compound; space group; case; theory; remark; calculated band gap [eV]; expt.
Ti2Co7; Fmmm; -; PBEsol; -; 0.00; -
LaSeCl; Pmmn; on the lattice of YSeCl; HSE06+D3; -; 2.77; -
manganese chromium sulfide Mn2CrS6; C2/m; -; rev-vdW-DF2; -; 0.00; -
PtNi2Cu2Al5 intermetallic; P4mm; -; HSE06; -; 0.00; -
zinc metagermanate; R32; -; r2SCAN+rVV10; -; 2.38; -
Li7Ag2 intermetallic; P-31m; -; BEEF-vdW; -; 0.00; -
La4Ru4AlGa intermetallic; C2; -; PBEsol; -; 0.00; -
cadmium mercury telluride CdHg4Te5; I-4; -; PBEsol; -; 0.00; Hg0.8Cd0.2Te (alloy, F-43m): band gap = 0.16 eV (298 K, optical absorption)
zinc chromium oxide Zn2CrO4; C2/c; lattice fixed to that of Zn2WO4; PBEsol; doubtful: the gap is so narrow that the bands may be crossed or inverted; 0.11; -
CBr2Se4; Pna21; -; rVV10; -; 1.04; -
magnesium metasilicate post-perovskite; -; -3% (001) biaxial strain; DD-r2SCANH; -; 9.61; unstrained MgSiO3 (enstatite, Pbca): band gap = 8.8 eV (300 K, normal-incidence specular reflectance)
VWMoMn intermetallic; P-43m; -; PBEsol; -; 0.00; -
CdGa2 intermetallic; I4/mmm; -; HSE06; doubtful: it relaxed to a cell whose proportions differ from the given one's by over 8%; 0.00; -
Ca4Ni4Ga intermetallic; C2/m; -; HISS; -; 0.00; -
PbS; P63mc; +2% biaxial strain in the (0001) plane, other dimensions held; rev-vdW-DF2; -; 0.21; unstrained PbS (Fm-3m): band gap = 0.41 eV (direct)
lead sulfide Pb2S3; P2_1/c; at 1 gigapascals; PBEsol; -; 0.00; -